r2SCAN run on rhombohedral Ti6NO (space group R-3) finished: formation energy = -1.3 eV per atom
WC run on monoclinic In2F3 (space group C2/m) (remark: doubtful: it includes the strain energy of another functional's geometry) finished: formation energy = -2.0 eV per atom
SCAN run on WTeO6 (space group Cmmm) (remark: doubtful: it includes the strain energy of another functional's geometry) finished: formation energy = -1.6 eV per atom
r2SCAN run on tetragonal Pu2InGe (space group P4/mmm) (remark: not the ground state) finished: formation energy = -0.6 eV per atom
PET-MAD-S 1.6 (machine-learned potential) run on hexagonal ZrAgIn (space group P-62m) finished: formation energy = -0.2 eV per atom
r2SCAN run on sulvanite-type Cu3NbTe4 finished: formation energy = -0.1 eV per atom
SevenNet-l3i5 (machine-learned potential) run on orthorhombic PbAl2ZrO6 (space group Amm2) finished: formation energy = -2.6 eV per atom
LDA run on monoclinic ordered Mg0.5Zn0.25Cd0.25O (space group C2/m) (remark: doubtful: it includes the strain energy of another functional's geometry) finished: formation energy = -2.2 eV per atom
optB86b-vdW run on rhombohedral NbCoSi (space group R-3m) (remark: doubtful: it includes the strain energy of another functional's geometry) finished: formation energy = -0.2 eV per atom
SCAN run on tetragonal Pd2CoNiGe2 (space group P-4m2) (remark: doubtful: it includes the strain energy of another functional's geometry) finished: formation energy = -0.4 eV per atom
PET-OMat-S+D3(BJ) (machine-learned potential) run on orthorhombic ordered MgSb0.5P1.5 (space group Cmc21) finished: formation energy = -0.2 eV per atom
SOGGA11 run on orthorhombic Ba2RuPdZn (space group Imm2) finished: formation energy = -0.1 eV per atom
MS-B86bl run on tetragonal Mn5Pt2PdNi2 (space group P4/mmm) (remark: doubtful: it includes the strain energy of another functional's geometry) finished: formation energy = -0.4 eV per atom
MS1 run on tetragonal Ni9ZnSn2 (space group P4/mmm) (remark: doubtful: it includes the strain energy of another functional's geometry) finished: formation energy = -0.2 eV per atom
r2SCAN+rVV10 run on monoclinic Hf2PtSi2 (space group C2/m) (remark: doubtful: it includes the strain energy of another functional's geometry) finished: formation energy = -1.0 eV per atom
LDA run on orthorhombic Ti5Pb (space group Cmmm) (remark: doubtful: it includes the strain energy of another functional's geometry) finished: formation energy = 0.0 eV per atom
r2SCAN run on Pb3ZnS4 (space group R-3m) finished: formation energy = -0.6 eV per atom
TM run on Sr2LaRuO6 (space group P-1) (remark: doubtful: it includes the strain energy of another functional's geometry) finished: formation energy = -2.5 eV per atom
RPA@PBEsol run on cubic Ru2Si (space group Fm-3m) (remark: doubtful: it includes the strain energy of another functional's geometry) finished: formation energy = 0.0 eV per atom
PBEsol run on Ni2PdCuIn2 (space group P3m1) finished: formation energy = -0.2 eV per atom
PBEsol+D3(BJ) run on orthorhombic sodium thiophosphate (Na3PS4) (space group Pmn21) (remark: doubtful: it includes the strain energy of another functional's geometry) finished: formation energy = -0.9 eV per atom
r2SCAN+rVV10 run on tetragonal Ta8Ge (space group I4/mmm) finished: formation energy = -0.1 eV per atom
WC run on tetragonal Fe3Pt2 (space group I4/mmm) (remark: doubtful: it includes the strain energy of another functional's geometry) finished: formation energy = -0.1 eV per atom
WC run on hexagonal LuCuO2 (space group P63/mmc) finished: formation energy = -2.4 eV per atom